NaMgAlF6 in Imma (ion: Na, by: vacancy, directions: 1) was studied in a learned potential (on structures that it relaxed and DFT didn't), where its activation energy for Na vacancy hopping (machine-learned force field) equals 0.19 eV.
K2AgSbCl6 in P21/c was studied in HSE06, where its theoretical E_gap equals 2.7 eV.
Within r2SCAN, WSe2 (dopant: Nb, doping density: 10^20.6/cm³, growth: 1100 °C at anion share 0) (remark: in holes, at the solubility limit) is found to have a doping limit in cm⁻³ (log10) of 21.00.
Within r²SCAN, La3Pt3In3H2 in P-62m is found to have a mean atomic volume of 20 Å³/atom.
Na2LiBaH5 in I4/mcm was studied in r²SCAN, where its net magnetic moment μ equals 0.0 μB/atom.
CaFe2O4-type BaEr2O4 was studied in r²SCAN (remark: 4f moments left out), where its net magnetic moment μ equals 0.0 μB/atom.
Na3ErCl6 in P-3c1 was studied in r2SCAN+rVV10 (remark: 4f moments left out), where its net magnetic moment μ equals 0.0 μB/atom.
CuIn in C2/m was studied in r²SCAN, where its formation energy from the elements equals 0.0 eV atom⁻¹.